Computed values

Within r2SCAN, orthorhombic dilithium acetylide (Immm, no. 71) is found to have a density of 1.35 g/cm³, an energy above competing phases of 11 meV/atom and a cohesive energy of 4.67 eV/atom. Experiment gives it a density of 1.31 g/cm³ (orthorhombic, X-ray).

Within r2SCAN+rVV10, orthorhombic SmInO3 (Pnma, no. 62) is found to have a density of 7.83 g/cm³ and an energy above competing phases of -15 meV/atom.

Within r2SCAN, orthorhombic Hf2Ni3Si4 (Cmce, no. 64) is found to have a density of 8.99 g/cm³, an energy above competing phases of -3 meV/atom, a cohesive energy of 5.81 eV/atom and a states at Fermi level of 0.33 per eV per atom.

Within r2SCAN, Zn5Se4S (R3m) is found to have a density of 5.07 g/cm³, an energy above competing phases of 8 meV/atom and a cohesive energy of 2.90 eV/atom.

monoclinic Zr4TiN4 (C2/m, no. 12) was studied in r2SCAN, where its density equals 6.71 g/cm³, its energy above competing phases equals 79 meV/atom, its cohesive energy equals 6.87 eV/atom and its states at Fermi level equals 0.48 per eV per atom.

Within r2SCAN, orthorhombic LaRhGe (Pnma, no. 62) is found to have a density of 8.52 g/cm³, an energy above competing phases of 31 meV/atom, a cohesive energy of 5.36 eV/atom and a states at Fermi level of 0.31 per eV per atom.

Within r2SCAN, hexagonal Ti8AlC4 (P63/mmc, no. 194) is found to have a density of 4.37 g/cm³, an energy above competing phases of 31 meV/atom, a cohesive energy of 6.25 eV/atom and a states at Fermi level of 0.56 per eV per atom.

Na4(AsO4)(OH) (Pnma) was studied in r2SCAN+rVV10, where its density equals 3.10 g/cm³, its energy above competing phases equals -12 meV/atom and its cohesive energy equals 3.98 eV/atom.